DFT results

| Compound | Symmetry | Case | Functional | Shortest Cd–As separation, defect charge 0 [Å] | Distance of the Cd atom from the lattice site, charge 0 [Å] | Shortest Cd–As separation, defect charge -1 [Å] | Distance of the Cd atom from the lattice site, charge -1 [Å] |
|---|---|---|---|---|---|---|---|
| InAl3As4 | P-43m | Cd on Al's site, an ordered alloy | DFT-HSE06 | 2.58 | 0.07 | 2.60 | 0.01 |